Calculated properties

At the PBE+U level, Ba2SrCr6O15 (C2, #5) shows a maximum local spin moment of 2.920 μ_B.
According to PBE+U, Gd2PdGa10 (I4/mmm) has a maximum local spin moment of 6.940 μ_B.